| Formula | Symmetry | Case | Method | Remark | Result |
|---|---|---|---|---|---|
| wurtzite ZnO | - | Ag–S complex (Ag_Zn–S_O), charge 0, spin 1/2, about C3v symmetry, nucleus: Zn with 4 O at 1.97 to 2.02 Å, 4.69 Å from the atom with the most spin | hybrid DFT (HSE06) | the isotropic part lacks core polarization | zinc-67 hyperfine interaction along the principal axis of weakest coupling 2.16 MHz; ⁶⁷Zn HFC tensor eigenvalue of intermediate magnitude 2.16 MHz; ⁶⁷Zn principal hyperfine coupling constant (largest in magnitude) 3.62 MHz |
| monoclinic HfO2 | P21/c | interstitial Ag, charge +2, spin 1/2, about Ci symmetry, nucleus: O with 3 Hf at 2.02 to 2.13 Å, 4.68 Å from the atom with the most spin, mean of 2 alike | PBEsol on HSE06 geometries | - | isotropic hyperfine parameter a for ¹⁷O -1.39 MHz; ¹⁷O anisotropic hfi parameter (A∥ − a)/2 -1.50 MHz; ¹⁷O NQCC -0.60 MHz; net spin within the atom's Voronoi cell 0.009 electrons |
| the gas-phase protolysis Al(CH3)2Cl + H2O2 → Al(CH3)(OOH)Cl + CH4 | - | - | r2SCAN-D4//ωB97X-D3(BJ) | the same calculation in ωB97M-V missed its lab check on activation energies | enthalpy of the singlet transition state relative to the separated reactants at 298 K -24.9 kJ mol⁻¹ |
| wurtzite AlN | P63mc, no. 186 | Hf–Y complex (Hf_Al–Y_Al), charge 0, spin 1/2, about C1 symmetry, nucleus: Al with 4 N at 1.86 to 1.90 Å, 3.14 Å from the atom with the most spin | hybrid DFT (HSE06) | the isotropic part lacks core polarization | ²⁷Al isotropic hyperfine coupling constant 14.9 MHz; axial part b of the aluminum-27 hyperfine interaction (A∥ = A_iso + 2b) 0.84 MHz |
| F on O's site in amorphous In-Zn oxide (In:Zn = 1:2) | - | at an O site originally bonded to Zn at 1.92 Å, Zn at 1.99 Å, Zn at 2.08 Å, In at 2.10 Å, Fermi level at the conduction band minimum, against ½F2 and ½O2 | hybrid DFT (HSE06) | a learned potential made the glass; not checked against measurements; one site in one model | charged-state formation energy (q = +1) -1.29 eV |
| interstitial H near the interface of Si4O5N2 on Si(001) | - | 0.0 Å into the amorphous Si4O5N2 from interface 1, bonded to 1 Si at charge +1, bonded to 1 Si at charge -1 | hybrid DFT (HSE06) | one site in one model; includes a wider rearrangement of the stack; its rebonding leaves an atom further out short of a bond; not converged with the cell's size; this method missed its lab check; includes rebonding | charge transition level above the Si VBM for 0 → -1, at the fixed geometry of the initial charge state 1.26 eV; reorganization energy in the final charge state, q = 0 → -1 0.64 eV; mass-weighted structural difference between the equilibrium geometries in charge states 0 and -1 4.3 amu^½ Å |
| HfZrO4 | Pc | Y on Hf's site next to interstitial H, an ordered alloy, in its lowest form at each charge | hybrid DFT (HSE06) | not checked against measurements | lowest of the three principal elastic dipole components, charge -2, Fermi level pinned to the VBM (positive = lattice dilation) 4.6 eV; median eigenvalue of P_ij for q = -2 and E_F = E_v (positive = lattice expansion) 11.6 eV; maximum eigenvalue of the elastic dipole tensor P_ij for q = -2 and E_F = E_VBM (positive = expansive) 22.8 eV |
| Al(Me-amd)(CH3) adsorbed on Al/Cu-terminated θ-CuAl2(101) | - | Me-amd: N,N'-dimethylacetamidinate | optB88-vdW//rev-vdW-DF2 | the same calculation in rev-vdW-DF2 missed its lab check | E_form using solid Al and CH4, NH3 and H2 gases as references 2.48 eV |
| Mo | Im-3m, no. 229 | substitutional Al-Cl pair (both on Mo sites), 108 sites, pair separation 5.13 Å, site-to-site distance 5.23 Å, zero shared host neighbours | PBEsol on rescaled r2SCAN geometries | the same calculation in r2SCAN missed its lab check on indium's pairs in Cu and Ag; may not be converged with the k-mesh | binding energy E_b (positive values indicate an attractive interaction) -0.007 eV |
| interstitial O diffusion along the (011) twin boundary in MnP-type NiSi | - | - | RPBE | not checked against measurements; some host atoms leave their sites in the lowest form | point-defect segregation energy from bulk NiSi (negative if exothermic) -0.43 eV |
| near-interface oxygen vacancy in a-La2O3/a-HfO2 | - | 1.3 Å into the amorphous HfO2 from interface 1, total charge +1, reaction: H in the O vacancy → the vacancy + H on a nearby anion | hybrid DFT (HSE06) | one path at one site in one model; not checked against measurements | E_a,fwd 2.53 eV |
| the reaction Pt(CH3)2(CO)2* + O* → Pt(CH2)(CH3)(CO)2* + OH* on Pt(111) | - | - | r2SCAN+rVV10//rev-vdW-DF2 | the same calculation in rev-vdW-DF2 missed its lab check | activation energy E_a (reference: reactants adsorbed separately) 1.49 eV |
| InAlP2 (P-4m2) with Si on 3.12% of the Al sites (3.4×10²⁰ cm⁻³) | - | ordered alloy, periodic array of neutral dopants, at the undoped r2SCAN lattice, no spin-orbit coupling | LAK on r2SCAN geometries | the same calculation in HSE06 missed its lab check | optical effective mass of the undoped host in the rigid-band approximation at the same electron concentration 0.452 m0; unscreened intraband plasma energy ħω_p of the dopant-free host with the Fermi level rigidly shifted to the same electron density 1.02 eV |
| α-Al2O3 | R-3c, no. 167 | Os incorporated on the Al sublattice (Os_Al), most favourable atomic arrangement for each defect charge | hybrid DFT (HSE06) | not checked against measurements | relaxation volume of the defect with charge 0 7.5 Å³ |
| atomic H adsorbed on Ru(0001) precovered with 2.5 (MeCp) per nm² | - | 1.59 nm² cell | RPBE//rev-vdW-DF2 | the same calculation in rev-vdW-DF2 missed its lab check on clean surfaces | formation energy E_f with respect to gaseous H2 -0.40 eV |
| amorphous ternary oxide containing indium and gallium in a mole ratio of 2 to 1 | - | In atom (neighbours O at 2.05, 2.11, 2.14, 2.22 and 2.23 Å; nearest metal In at 3.22 Å; 2.34 Å from the defect) at an O vacancy (charge +2; the missing O was bonded to 4 In; nearest metals In at 2.2 Å, In at 2.3 Å, In at 2.3 Å, In at 2.5 Å and In at 3.6 Å) | LAK ΔSCF on r2SCAN geometries | not checked against measurements; a learned potential made the glass; without the cell's charged background, about 0.2 eV higher per unit of positive charge | In 3d chemical shift in binding energy, referenced to the average of all In sites in the defect-free film 0.38 eV |
| HfN/Ga0.67Sc0.33N/HfN stack in short circuit ((0001)-oriented wurtzite film, Hf-terminated (111) electrodes) | - | 8-cation-layer film, minority cations ordered in zigzag chains, rocksalt HfN electrodes strained to the film lattice, monodomain | LDA on r2SCAN+rVV10 geometries | the same calculation in HSE06 missed its lab check; an interface reacted; sensitive to the k-mesh | E_C − E_F at the interface that the polarisation points away from 1.20 eV; n-type Schottky barrier with polarisation pointing towards the interface 0.95 eV; p-type Schottky barrier with polarisation pointing away from the interface 1.84 eV; p-type Schottky barrier with polarisation pointing towards the interface 2.09 eV |
| Ni interstitial in a-GeS2 | - | electron chemical potential at midgap | DD-PBE0 on r2SCAN geometries | not checked against measurements; a learned potential made the glass; the guest binds to a flaw of the glass in some cells | equilibrium charge state 0.00 e |
| cleavage of Si3H8* into SiH3SiH2SiH2* and H* on CoSi(100) with Co/Si termination and 1.9 preadsorbed Cp per nm² | - | in-plane cell area 1.56 nm² | rev-vdW-DF2 | - | length of the breaking Si-H bond in the transition state 2.20 Å; magnitude of the imaginary frequency at the transition state in the rigid-slab approximation 447 cm⁻¹; Bader charge on the adsorbate in the transition state (net) -0.17 e; ΔZPE‡ (forward) -0.06 eV |
| rhombohedral BaTiO3 | - | Ru incorporated on the Ba sublattice (Ru_Ba) | DFT (r2SCAN) | this charge state isn't settled | shortest Ru–O bond length, q = +6 1.61 Å; Ru displacement from the ideal lattice site, charge state +6 1.08 Å |
| an SnS-type monolayer of SiGeSe2 (Si and Se above, Ge and Se below) | - | in a form with the polar displacement along the diagonal, on its own relaxed lattice | DFT (LDA) | not checked against measurements; the gap closes, so it's sensitive to the k-mesh | energy measured from that of the polar phase 11.60 meV per 4-atom cell |
| SiH2I2 on Si-terminated NbSi2(10-12) with 9.1 Cl atoms per nm² preadsorbed | - | in-plane cell area 1.53 nm² | optB88-vdW//rev-vdW-DF2 | the same calculation in rev-vdW-DF2 missed its lab check on clean surfaces; the surface itself rearranges; the layer rearranges into a lower form than its reference; it may split as it lands; the layer has a lower arrangement that the search missed; the search may have missed a lower arrangement of the layer; may include a further rebuilding of the surface | chemisorption or physisorption energy (negative if bound) -0.52 eV |
| oxygen vacancy near the a-HfO2/a-SiO2 interface (model 2) | - | 0.3 Å into the amorphous HfO2 from interface 1, total charge 0, reaction: the O vacancy + H2 → 2 H on its cations | HISS | one path at one site in one model; the H2 is bound to the site; may include a change elsewhere in the stack; not checked against measurements | E_TS − E_FS 1.56 eV |
| amorphous In-Ga-Zn oxide (In:Ga:Zn = 2:1:3) | - | Zn atom (bonded to 4 O at 1.87 to 2.01 Å), defect-free, quenched sample 7 | DFT (r2SCAN) | such values missed their lab check; a learned potential made the glass; the sign means little, as η is near 1 | ⁶⁷Zn quadrupole coupling C_Q (eQV_zz/h) 15.0 MHz; asymmetry parameter η of the electric field gradient tensor 0.94 |